DFT results

Crystal, Space group, Theory, Result
NaScSe2, P3m1, HSE06, theoretical bandgap energy 2.50 eV
AsTeBr, C2/m, HSE06, theoretical E_g (direct) 1.53 eV